First-principles data

| compound | space group | case | functional | remark | result |
|---|---|---|---|---|---|
| Zn-Zr co-doped h-BN-like AlN (12.5% Zn, 12.5% Zr of cation sites), constrained to be planar | - | fully relaxed Al36Zn6Zr6N48 supercell, one special quasi-random structure | r²SCAN+rVV10 | not checked against measurements | lattice constant a 3.364 angstrom; cell parameter c 4.314 angstrom |
| O-covered Mo(110) (0.9 O atoms per nm² on the terrace) | - | etch step *MoO + *O → MoO2(g) (the Mo is an adatom, and takes O from the terrace), simulation cell with a 1.12 nm² cross-section parallel to the surface | rev-vdW-DF2//r²SCAN+rVV10 | not checked against measurements; a higher saddle may lie on the way; its electronic state is in doubt; other bonds change too; the open-shell product is less sure | Ea,overall (largest rise from any state to a later one, incl. desorption) 6.30 eV |
| stack of HfO2/SiO2 on Si(001) (model 2) | - | interface 4, the lower (001) face of Si against SiO2 | TASK | one small model of the interface; the same calculation in HSE06 missed its lab check | ΔEv (Si VBM − a-SiO2 VBM) 3.48 eV; electron barrier height from the Si CBM to the amorphous SiO2 CBM 4.01 eV |
| bare copper(111) | - | reaction Ru(EtCp)2 → C14H17Ru* + H* (by C-H scission; Ru(EtCp)2 = bis(ethylcyclopentadienyl)ruthenium) at a full inhibitor layer of methanesulfonic acid (bound by MeSO3H → CH3SO3* + ½ H2; 5.4 per nm²), less one molecule per cell,, surface cell area 1.48 nm², p = 10 Pa | transition-state theory on rev-vdW-DF2//r²SCAN+rVV10 | not checked against measurements; the inhibitors move aside, over an unknown barrier; the reference layer relaxed to a lower form; with estimated vibrations | Ea(from adsorbed state, 250 °C) in the Arrhenius rate law 1.68 eV; lg(k/s⁻¹) for the reaction starting from the adsorbed state, 250 °C -2.3; log10(k_rev/s⁻¹) at 250 °C 8.5; log10 of the reaction probability per impingement at T = 250 °C -14.7 |
| hydroxylated α-Al2O3(0001), with 15.3 bridging OH per nm² | - | band of the O-H stretch of hydrogen-bonded OH bonded to two Al (the lower in wavenumber of 2 such; one mode per cell) at the reacting site after the step O-H* + SiMe3(NMe2) → O-SiMe3* + HNMe2, 1.4 nm² cell | rev-vdW-DF2 | the product may have lower forms | mean length of the bonds involved in the stretch 0.976 angstrom |
| gas-phase reaction [In(NH2)3]2 → 2 In(NH2)3 | - | - | ωB97M(2)//PBE0-D3(BJ) | not checked against measurements | Δ_dissH(298 K) 195.1 kJ/mol |
| interstitial Ru in amorphous Si3N4 | - | 0 charge state, average over supercells | r2SCAN | not checked against measurements; a learned potential made the glass; the guest binds to a flaw of the glass in some cells | Em (10 Å, from lowest-energy site) 3.89 eV |
| Si | - | Si–In defect pair (Si_i–In_Si), charge 0, spin 1/2, about Cs symmetry, nucleus: In with 5 Si at 2.44 to 2.79 Å, part of the defect, 2.52 Å from the atom with the most spin | HSE06 | probably depends on the cell's size; the isotropic part lacks core polarization | indium-115 isotropic HFC constant 31.7 MHz; anisotropic ¹¹⁵In hyperfine interaction constant b (A∥ = a + 2b) 17.4 MHz |
| GaN | - | Sb at the N position, spin magnetic moments of 2 and 1 μB in charge states +2 and +1, respectively | r2SCAN | the spin is unsure; such values missed their lab check | E(q = +2, Req of q = +1) − E(q = +2, Req of q = +2) 0.37 eV; Huang–Rhys S of the final charge state +2 after a vertical transition at the geometry of charge state +1 9.5; effective phonon frequency ħΩ for charge state +2 in the +2/+1 configuration coordinate diagram 29 meV; E(q = +1, Req of q = +2) − E(q = +1, Req of q = +1) 0.44 eV; Huang–Rhys S of the final charge state +1 after a vertical transition at the geometry of charge state +2 10; effective phonon frequency ħΩ for charge state +1 in the +2/+1 configuration coordinate diagram 33 meV |
| extra tin atom in fluorosilicate glass (SiOF) with F content of 7% | - | charge state q = 0, lowest-energy site per supercell, averaged over supercells | r2SCAN | not checked against measurements; the glass is a bond-switching model | E_sol vs. bulk Sn 2.65 eV; insertion energy relative to an isolated Sn atom -0.48 eV |
| gaseous Sn(tBu)4 | - | - | PBE0-D3(BJ) | - | dipole moment 0.00 D; HOMO eigenvalue -6.52 eV; calculated HOMO/LUMO gap, ΔEH-L 6.27 eV; zero-point vibrational energy (ZPVE) 1273.8 kJ/mol; S°(298 K) 657 J/(mol K); calculated harmonic wavenumber of the strongest IR absorption band 3001 cm^-1 |
| c-Ge (Fd-3m) at a substitutional As doping level of 3.4×10²⁰ cm⁻³ (atomic fraction 0.781%) | - | neutral dopants on a regular lattice, r2SCAN cell of the dopant-free crystal, SOC off, L valley used for the CBM | LAK on r²SCAN geometries | not checked against measurements | calculated undoped band-gap energy Eg0 0.754 eV |
| am-In2O3 | - | In atom (neighbours O at 2.08, 2.11, 2.14, 2.18 and 2.30 Å; nearest metal In at 3.21 Å; 2.23 Å from the defect) at an O vacancy (charge +1; the missing O was bonded to 4 In; nearest metals In at 1.9 Å, In at 2.2 Å, In at 2.2 Å, In at 2.7 Å and In at 4.0 Å) | LAK on r²SCAN geometries | a learned potential made the glass; it may ionize in a larger cell; this form is never the stable one in HSE06 | spin-up minus spin-down s-electron count in the atomic PAW sphere 0.001 electrons; atomic p spin population (PAW sphere) 0.000 electrons; d-projected spin population within the atomic PAW sphere 0.004 electrons |
| clean (0001) surface of ruthenium | - | band of the up-and-down vibration of H bonded to three Ru (one mode per cell) at the reacting site before the step Br* + H* → HBr (earlier: HBr dissociates at a bond to H), cell covering 1.0 square nanometres | rev-vdW-DF2 | such values missed their lab check in r2SCAN+rVV10 | harmonic wavenumber 1117 cm^-1 |
| gas-phase reaction GeH3(tBu) → GeH3 + tBu | - | - | r²SCAN-D4//PBE0-D3(BJ) | - | enthalpy of bond dissociation at 298 K 257.8 kJ/mol |
| gas-phase reaction VO(OtBu)3 → VO(OtBu)2 + OtBu | - | - | PBE0-D3(BJ) | - | initial-state V-O bond length for the ligand that is lost 1.752 angstrom; Wiberg-Mayer bond order to the leaving group (total) 0.95; relaxed force constant of the breaking bond 401 N/m; Q_Bader(L), L = leaving ligand, reactant geometry -0.49 e; electronic bond dissociation energy without fragment relaxation 393 kJ/mol |
| HPd3Tl | Pm-3m | r2SCAN-relaxed structure | r²SCAN + SOC | - | mean Fermi velocity vF 6.50 ×10⁵ m/s |
| regular network O atom close to the interface of amorphous HfO2 on amorphous InGaZn4O7 | - | 1.0 Å into the amorphous HfO2 from interface 1, total charge +1, reaction: O-H → H on another O, sought towards the channel's middle | r2SCAN | one path at one site in one model; not checked against measurements | activation barrier in the forward direction 0.24 eV; reverse barrier 0.33 eV; energy of the final state relative to the initial state -0.09 eV |
| bare TiN(100) | - | reaction MoF6 → MoF6* (between the inhibitors) at a full inhibitor layer of aniline (bound by aniline → C6H6N* + ½ H2; 4.5 per nm²), 1.78 nm² cell, gas at 10 Pa | transition-state theory on r²SCAN+rVV10 | not checked against measurements; from a constrained structure, not a true saddle; the adsorbed precursor is ionized, so this holds only at about one per cell; the top may be a constrained point on the way into the layer; with estimated vibrations | log10 of the net rate per site in s⁻¹ at 250 °C, for this reaction in the absence of competing ones -3.8; log10 of the net rate per site in s⁻¹ at 400 °C, for this reaction in the absence of competing ones -2.8; log10 of the net rate per site in s⁻¹ at 550 °C, for this reaction in the absence of competing ones -2.1 |
| As4Ta5 | I4/m | r2SCAN-relaxed structure | PBEsol + Boltzmann transport with a constant mean free path | not checked against measurements | transverse orbital magnetoresistance Δρ/ρ at Bλ = 100 T nm (averaged over three axes) 2.6 %; transverse orbital magnetoresistance Δρ/ρ at Bλ = 1000 T nm (averaged over three axes) 61 %; relative resistivity change from orbital motion in a longitudinal magnetic field, averaged over three axes at Bℓ = 100 T nm 1.8 %; relative resistivity change from orbital motion in a longitudinal magnetic field, averaged over three axes at Bℓ = 1000 T nm 45 % |
| Al2O3 on Ga-terminated GaSb(001) | - | Al atom (bonded to 6 O at 1.89 to 2.09 Å; 2.3 Å into the amorphous Al2O3 from the interface) in a stack | HSE06 ΔSCF | atoms' shifts narrowly missed their lab check; one small model of the interface; the frozen core made Al's shifts 12% off in test molecules | Al 2p chemical shift from the average binding energy in the bulk-like region of the amorphous Al2O3 -0.30 eV |
| gaseous IrO2H2 | - | name: dihydridodioxoiridium | ωB97M-V//ωB97X-D3(BJ) | not checked against measurements; spin-contaminated | electron affinity at the fixed neutral geometry 1.60 eV |
| amorphous Ga-Zn-O with Ga:Zn = 2:1 | - | O atom (bonded to 3 Ga; 3.23 Å from the defect) at interstitial H (charge -1; as H on metal; nearest metals Ga at 1.6 Å, Zn at 1.8 Å, Ga at 2.9 Å, Ga at 3.2 Å and Zn at 3.2 Å) | r2SCAN | such values missed their lab check; a learned potential made the glass; usually not the lowest form at this charge; includes a lasting rearrangement of the glass | C_Q(¹⁷O) 5.90 MHz; quadrupole asymmetry parameter η 0.36 |
| clean Si0.5Ge0.5(001)-(2×1), coherently strained to the Si lattice constant (−2.0%) | - | reaction Ge (adatom) + Si (top layer) → Ge (top layer) + Si (adatom) (an adatom's exchange into the top layer), cell cross-section 2.36 nm² parallel to the surface | HSE06-D3(BJ)//r²SCAN+rVV10 | not checked against measurements; one random arrangement of the alloy | activation energy 1.28 eV; reverse barrier 1.00 eV |